tetragonal Zn<sub>2</sub>Cu<sub>5</sub>Ti (I4/mmm, #139) | DFT (r2SCAN) | average Bader volume per Ti atom: 9.9 Å^3 | average Bader volume per Cu atom: 13.2 Å^3 | average Bader volume per Zn atom: 12.3 Å^3
monoclinic YSm<sub>2</sub>K<sub>3</sub>Se<sub>6</sub> (C2/m, #12) | r²SCAN+rVV10 | splitting of the top two valence bands: 0.00 eV